Calculated properties

## otherwise H-saturated Si(110) surface, band of the Ge-H stretch of GeH bonded to Ge and two Si (one mode per cell) at the reacting site after the step SiH2Cl2(g) → SiHCl2* + H* (at two bonded surface atoms (bare Ge and bare Ge)), computational cell 1.3 nm² in area
GGA-PBEsol results
remark: the product may have lower forms
mean internuclear distance r of the bonds taking part in the stretch: 1.546 Å